PbH3Br (space group Cmc21) was studied in r²SCAN+D3(BJ), where its calculated smallest direct gap equals 3.576 eV.
Within r2SCAN, C$_4$H$_6$O$_2$ (space group Fdd2) (at 8 GPa) (remark: doubtful) is found to have a hole mass (harmonic mean over directions) of 1.622 m_e.